DFT results

r²SCAN run on TaWAu (P4/nmm), (100) surface, 4.9 Å film finished: mean NN distance = 2.613 Å, z_max − z_min of the slab's atomic positions = 3.751 Å, shortest interatomic contact = 2.442 Å